First-principles data

[r2SCAN+rVV10//rev-vdW-DF2] adsorbed Al(CH3)2Cl on Me-amd-precovered (3.0 nm⁻²) Al/Ni-terminated NiAl(110), 1.64 nm² cell, Me-amd: N,N'-dimethylacetamidinate (remark: the same calculation in rev-vdW-DF2 missed its lab check on clean surfaces; the clean surface's cell may differ in width; it binds differently on the clean surface): change in adsorption energy relative to the clean surface (positive = weaker binding) = 0.72 eV